First-principles data

Within HSE06, a (112̄0) slab of hexagonal lithium peroxide in No. 187 (9.3 Å film) is found to have an electron affinity of 1.03 eV. The neutral La vacancy (site 2 of 2) in monoclinic La₂YSc in No. 8 (36-atom cell, from the pure elements) was studied in OFR2 (remark: doubtful: it includes the strain energy of another functional's geometry), where its formation energy equals 1.39 eV. Within mBEEF, the (100) surface of KAgF5 in C2/m (8.5 Å film) is found to have a work function of 9.18 eV. Within LDA, a (112̄0) slab of rhombohedral cesium tribromide in No. 166 (16.0 Å film) is found to have an electron affinity of 4.68 eV. Within PET-OMAD-S (machine-learned potential), a (101) slab of tetragonal Y₅PdIn₄ in No. 123 (10.3 Å film) is found to have a surface energy of 1.15 J/m². Within r2SCAN, a (112̄0)-oriented slab of MgCd₂HgTe₄ (about 9 Å thick, with S for the outermost Te) is found to have an electron affinity of 4.34 eV. A (001) slab of tetragonal HfMn₄P₂ in No. 136 (9.0 Å film) was studied in HSEsol, where its work function equals 4.25 eV. Within HSE06, rhombohedral Zr₃N in No. 167 is found to have a density of states within about 0.2 eV of the Fermi level of 0.602 states/eV per atom. monoclinic KAgCl₃ in No. 15 was studied in BEEF-vdW (remark: doubtful: it relaxed to a cell whose proportions differ from the given one's by over 8%), where its volume equals 31.4 Å³ per atom. A sheet of Bi2Sb2S3Te3 in P2/m (2 layers) was studied in HSE06+D3, where its cleavage energy equals 0.24 J/m². A (110) slab of orthorhombic Sn₂OFBr in No. 67 (5.1 Å film) was studied in HISS, where its electron affinity equals 2.30 eV. A (112̄0) slab of hexagonal Ru₅Pt in No. 187 (6.8 Å film) was studied in PBEsol, where its density of states within about 0.2 eV of the Fermi level equals 1.351 states/eV per atom.